Computed values

crystal & symmetry & functional & result \\
\hline
FeRuIr2 & I4/mmm & r2SCAN meta-GGA & nearest neighbours (Fe–Ru) 2.67 Å; nearest neighbours (Ir–Ir) 2.67 Å \\
Ba3Al2(PO4)4 & P-1 & r2SCAN meta-GGA & energy above hull 0.0 meV/atom; cohesive energy 5.91 eV/atom; density 3.88 g/cm³ \\
La3NiGa3 & C2/m & r2SCAN meta-GGA & mean Bader basin volume (La) 25.5 Å³; mean Bader basin volume (Ni) 19.3 Å³; mean Bader basin volume (Ga) 25.6 Å³ \\
ordered BaTe0.75S0.25 & P2/c & r²SCAN+rVV10 & gap slope with pressure -58.8 meV/GPa; calculated gap slope with log volume 2.06 eV; calculated least direct gap slope with log volume 2.06 eV; hydrostatic bulk modulus 35.0 GPa \\